We ran rev-vdW-DF2 on a substitutional antimony impurity at the chromium site in WCr4Ga (#216) (1/16 substitution) and found that its electronic density of states near the Fermi level (within about 0.4 eV) is 0.724 states/eV per atom.
When Sn6Se5 (#12) is calculated with DFT (PBEsol), the electronic density of states near the Fermi level (within about 0.4 eV) is 0.345 states/eV per atom.
When a substitutional hafnium impurity at the titanium site (site 1 of 2) in Ti6NbMoC4 (#160) (1/12 substitution) is calculated with hybrid DFT (HSE06), the substitution energy is 0.23 eV.
When a HfCoSi(001) slab (#62) (slab thickness = 7.0 Å) is calculated with DFT (LDA), the calculated band-gap energy is 0.00 eV.
We ran DFT (PBEsol) on a neutral iridium monovacancy (site 1 of 2) in Ir3B2 (#43) (B-rich limit, 30-atom supercell) and found that its defect formation enthalpy ΔH_f is 1.53 eV.
When the (100) surface of Mn3B4 (Immm) (7.3 Å film) is calculated with hybrid DFT (HSE06), the net magnetization is 1.26 μ_B/atom.
We ran DFT (r2SCAN) on the (001) surface of AgCuAu2Sn2 (Immm) (6.8 Å film) (remark: doubtful) and found that its electronic density of states near the Fermi level (within about 0.2 eV) is 0.375 states/eV per atom.
When an AuIn2SnBi(11-20) slab (#156) (slab thickness = 4.5 Å) is calculated with hybrid DFT (HSE06) (remark: doubtful), the vacuum work function is 4.10 eV.